r²SCAN run on tetragonal MgPd₆Pt₂ [P4₂/mnm] finished: unscreened Drude ħω_p = 4.68 eV, minimum unscreened plasma energy over polarizations = 4.55 eV, plasmonic figure of merit −ε′/ε″ at 633 nm = 0.78, opaque-surface solar absorptance α_sol = 27 %, visible light transmittance of a 10 nm film = 23 %, bandwidth of hyperbolic dispersion = 0.00 eV
r²SCAN run on V3MoRu2 [Cmmm] finished: unscreened Drude ħω_p = 3.91 eV, minimum unscreened plasma energy over polarizations = 3.74 eV, energy of the lowest-lying plasmon = 11.10 eV, opaque-surface solar absorptance α_sol = 34 %, visible light transmittance of a 10 nm film = 11 %, bandwidth of hyperbolic dispersion = 0.00 eV
r²SCAN run on hexagonal KBaHg₆ [P6̄m2] finished: unscreened Drude ħω_p = 3.80 eV, minimum unscreened plasma energy over polarizations = 3.56 eV, energy of the lowest-lying plasmon = 2.22 eV, extent of the optically clear region above the plasmon energy = 0.00 eV, plasmonic figure of merit −ε′/ε″ at 633 nm = 0.97, opaque-surface solar absorptance α_sol = 39 %
r²SCAN run on tetragonal Sr₂InGa₃Al₄ [P4̄m2] finished: unscreened Drude ħω_p = 4.24 eV, minimum unscreened plasma energy over polarizations = 1.67 eV, energy of the lowest-lying plasmon = 12.63 eV, opaque-surface solar absorptance α_sol = 40 %, visible light transmittance of a 10 nm film = 15 %, bandwidth of hyperbolic dispersion = 0.16 eV
r²SCAN run on tetragonal NbRh₄Pt₄ [I4/mmm] finished: unscreened Drude ħω_p = 5.53 eV, minimum unscreened plasma energy over polarizations = 5.48 eV, plasmonic figure of merit −ε′/ε″ at 633 nm = 0.27, opaque-surface solar absorptance α_sol = 28 %, visible light transmittance of a 10 nm film = 11 %, bandwidth of hyperbolic dispersion = 0.00 eV
r²SCAN run on tetragonal ZrSiAs [P4/nmm] finished: unscreened Drude ħω_p = 4.94 eV, minimum unscreened plasma energy over polarizations = 2.33 eV, energy of the lowest-lying plasmon = 18.69 eV, opaque-surface solar absorptance α_sol = 49 %, visible light transmittance of a 10 nm film = 26 %, bandwidth of hyperbolic dispersion = 0.00 eV
r²SCAN run on cubic WMn₄Ru [F4̄3m] finished: unscreened Drude ħω_p = 2.57 eV, energy of the lowest-lying plasmon = 10.70 eV, opaque-surface solar absorptance α_sol = 36 %, visible light transmittance of a 10 nm film = 12 %, mean imaginary part of the interband dielectric function from 800 to 2500 nm = 57
r²SCAN run on orthorhombic Ca₂PtP [Amm2] finished: unscreened Drude ħω_p = 2.77 eV, minimum unscreened plasma energy over polarizations = 2.26 eV, energy of the lowest-lying plasmon = 12.99 eV, opaque-surface solar absorptance α_sol = 62 %, visible light transmittance of a 10 nm film = 38 %, bandwidth of hyperbolic dispersion = 0.00 eV
r²SCAN run on tetragonal La₂Pd₃CuGe₄ [P4̄m2] finished: unscreened Drude ħω_p = 4.82 eV, minimum unscreened plasma energy over polarizations = 3.66 eV, energy of the lowest-lying plasmon = 13.33 eV, plasmonic figure of merit −ε′/ε″ at 633 nm = 0.18, opaque-surface solar absorptance α_sol = 41 %, visible light transmittance of a 10 nm film = 36 %
r²SCAN run on hexagonal Zr₆RhSb₂ [P6̄2m] finished: unscreened Drude ħω_p = 3.32 eV, minimum unscreened plasma energy over polarizations = 2.05 eV, energy of the lowest-lying plasmon = 16.77 eV, opaque-surface solar absorptance α_sol = 44 %, visible light transmittance of a 10 nm film = 23 %, bandwidth of hyperbolic dispersion = 0.00 eV
r²SCAN run on orthorhombic Mg₂Ag₂Al [Immm] finished: unscreened Drude ħω_p = 6.62 eV, minimum unscreened plasma energy over polarizations = 5.25 eV, energy of the lowest-lying plasmon = 10.42 eV, plasmonic figure of merit −ε′/ε″ at 633 nm = 0.28, opaque-surface solar absorptance α_sol = 26 %, visible light transmittance of a 10 nm film = 20 %
r²SCAN run on monoclinic BaLaAg₂ [P2₁/m] finished: unscreened Drude ħω_p = 2.55 eV, minimum unscreened plasma energy over polarizations = 2.36 eV, energy of the lowest-lying plasmon = 9.56 eV, plasmonic figure of merit −ε′/ε″ at 633 nm = 0.44, opaque-surface solar absorptance α_sol = 42 %, visible light transmittance of a 10 nm film = 39 %
r2SCAN+rVV10 run on As8Te3 [R-3m] finished: unscreened Drude ħω_p = 1.53 eV, minimum unscreened plasma energy over polarizations = 1.28 eV, opaque-surface solar absorptance α_sol = 34 %, visible light transmittance of a 10 nm film = 9 %, mean imaginary part of the interband dielectric function from 800 to 2500 nm = 46
r²SCAN run on tetragonal TiMnCo₂Rh₂Al₂ [P4̄m2] finished: unscreened Drude ħω_p = 2.28 eV, minimum unscreened plasma energy over polarizations = 1.60 eV, energy of the lowest-lying plasmon = 17.55 eV, opaque-surface solar absorptance α_sol = 48 %, visible light transmittance of a 10 nm film = 17 %, bandwidth of hyperbolic dispersion = 0.00 eV
r²SCAN run on rhombohedral YAu₂Zn [R3̄m] finished: unscreened Drude ħω_p = 6.73 eV, minimum unscreened plasma energy over polarizations = 5.50 eV, energy of the lowest-lying plasmon = 12.13 eV, plasmonic figure of merit −ε′/ε″ at 633 nm = 1.1, opaque-surface solar absorptance α_sol = 29 %, visible light transmittance of a 10 nm film = 42 %
r²SCAN run on tetragonal Ta₅Sn₂Si [I4/mcm] finished: unscreened Drude ħω_p = 3.21 eV, minimum unscreened plasma energy over polarizations = 2.79 eV, energy of the lowest-lying plasmon = 19.92 eV, opaque-surface solar absorptance α_sol = 44 %, visible light transmittance of a 10 nm film = 21 %, bandwidth of hyperbolic dispersion = 0.00 eV
r2SCAN+rVV10 run on monoclinic Y₆AsTe₂Se₃ [C2/m] finished: unscreened Drude ħω_p = 2.94 eV, minimum unscreened plasma energy over polarizations = 2.86 eV, energy of the lowest-lying plasmon = 16.43 eV, plasmonic figure of merit −ε′/ε″ at 633 nm = 0.41, opaque-surface solar absorptance α_sol = 50 %, visible light transmittance of a 10 nm film = 70 %
r²SCAN run on hexagonal Sc₃Pt₂Zn₃ [P6̄2m] finished: unscreened Drude ħω_p = 3.73 eV, minimum unscreened plasma energy over polarizations = 3.17 eV, energy of the lowest-lying plasmon = 13.11 eV, plasmonic figure of merit −ε′/ε″ at 633 nm = 0.25, opaque-surface solar absorptance α_sol = 35 %, visible light transmittance of a 10 nm film = 26 %
r²SCAN run on orthorhombic Nb₆WIr [Amm2] finished: unscreened Drude ħω_p = 5.66 eV, minimum unscreened plasma energy over polarizations = 5.15 eV, energy of the lowest-lying plasmon = 13.74 eV, plasmonic figure of merit −ε′/ε″ at 633 nm = 0.36, opaque-surface solar absorptance α_sol = 31 %, visible light transmittance of a 10 nm film = 16 %
r²SCAN run on monoclinic Ba₂Pd₆SnSi [C2/m] finished: unscreened Drude ħω_p = 3.30 eV, minimum unscreened plasma energy over polarizations = 3.17 eV, energy of the lowest-lying plasmon = 10.36 eV, opaque-surface solar absorptance α_sol = 48 %, visible light transmittance of a 10 nm film = 27 %, bandwidth of hyperbolic dispersion = 0.00 eV
r²SCAN run on Sc3AlSi2 [Immm] finished: unscreened Drude ħω_p = 3.26 eV, minimum unscreened plasma energy over polarizations = 2.15 eV, energy of the lowest-lying plasmon = 15.69 eV, opaque-surface solar absorptance α_sol = 50 %, visible light transmittance of a 10 nm film = 32 %, bandwidth of hyperbolic dispersion = 0.00 eV
r²SCAN run on orthorhombic Sc₃Rh₄As₄ [Immm] finished: unscreened Drude ħω_p = 2.74 eV, minimum unscreened plasma energy over polarizations = 2.00 eV, energy of the lowest-lying plasmon = 19.46 eV, opaque-surface solar absorptance α_sol = 50 %, visible light transmittance of a 10 nm film = 23 %, bandwidth of hyperbolic dispersion = 0.00 eV
r2SCAN+rVV10 run on tetragonal La₂RhBi₄ [P4̄m2] finished: unscreened Drude ħω_p = 3.39 eV, minimum unscreened plasma energy over polarizations = 1.10 eV, energy of the lowest-lying plasmon = 12.75 eV, plasmonic figure of merit −ε′/ε″ at 633 nm = 0.60, opaque-surface solar absorptance α_sol = 39 %, visible light transmittance of a 10 nm film = 49 %
r²SCAN run on Hf2AlBi3 [P-4m2] finished: unscreened Drude ħω_p = 3.77 eV, minimum unscreened plasma energy over polarizations = 2.20 eV, energy of the lowest-lying plasmon = 16.43 eV, opaque-surface solar absorptance α_sol = 48 %, visible light transmittance of a 10 nm film = 20 %, bandwidth of hyperbolic dispersion = 0.00 eV
r²SCAN run on tetragonal Zr₃Rh₂Ag [P4/mmm] finished: unscreened Drude ħω_p = 5.01 eV, minimum unscreened plasma energy over polarizations = 3.02 eV, energy of the lowest-lying plasmon = 12.07 eV, plasmonic figure of merit −ε′/ε″ at 633 nm = 0.91, opaque-surface solar absorptance α_sol = 36 %, visible light transmittance of a 10 nm film = 46 %
r²SCAN run on trigonal Sr₇Al₁₃ [P3̄m1] finished: unscreened Drude ħω_p = 3.31 eV, minimum unscreened plasma energy over polarizations = 1.90 eV, energy of the lowest-lying plasmon = 12.10 eV, plasmonic figure of merit −ε′/ε″ at 633 nm = 0.07, opaque-surface solar absorptance α_sol = 39 %, visible light transmittance of a 10 nm film = 22 %
r²SCAN run on LaRh4In6 [I-42m] finished: unscreened Drude ħω_p = 2.66 eV, minimum unscreened plasma energy over polarizations = 2.23 eV, energy of the lowest-lying plasmon = 11.61 eV, plasmonic figure of merit −ε′/ε″ at 633 nm = 0.19, opaque-surface solar absorptance α_sol = 43 %, visible light transmittance of a 10 nm film = 29 %
r²SCAN run on hexagonal Ta₃SnB₂ [P6₃/mmc] finished: unscreened Drude ħω_p = 4.42 eV, minimum unscreened plasma energy over polarizations = 3.64 eV, energy of the lowest-lying plasmon = 20.43 eV, opaque-surface solar absorptance α_sol = 46 %, visible light transmittance of a 10 nm film = 23 %, bandwidth of hyperbolic dispersion = 0.00 eV
r²SCAN run on orthorhombic BaPd₂GaAl₂ [Cmcm] finished: unscreened Drude ħω_p = 3.42 eV, minimum unscreened plasma energy over polarizations = 3.21 eV, energy of the lowest-lying plasmon = 11.33 eV, plasmonic figure of merit −ε′/ε″ at 633 nm = 0.10, opaque-surface solar absorptance α_sol = 43 %, visible light transmittance of a 10 nm film = 27 %
r2SCAN+rVV10 run on orthorhombic La₄BiNS₂ [Cmcm] finished: unscreened Drude ħω_p = 2.07 eV, minimum unscreened plasma energy over polarizations = 1.22 eV, energy of the lowest-lying plasmon = 12.09 eV, opaque-surface solar absorptance α_sol = 65 %, visible light transmittance of a 10 nm film = 53 %, bandwidth of hyperbolic dispersion = 0.17 eV
r²SCAN run on tetragonal Sc₅Mg₂Ir₂Au [P4/mbm] finished: unscreened Drude ħω_p = 2.62 eV, minimum unscreened plasma energy over polarizations = 2.09 eV, energy of the lowest-lying plasmon = 12.33 eV, plasmonic figure of merit −ε′/ε″ at 633 nm = 0.30, opaque-surface solar absorptance α_sol = 41 %, visible light transmittance of a 10 nm film = 31 %
r²SCAN run on Mg5Ga3 [Fmmm] finished: unscreened Drude ħω_p = 7.61 eV, minimum unscreened plasma energy over polarizations = 6.92 eV, energy of the lowest-lying plasmon = 12.66 eV, plasmonic figure of merit −ε′/ε″ at 633 nm = 0.93, opaque-surface solar absorptance α_sol = 18 %, visible light transmittance of a 10 nm film = 13 %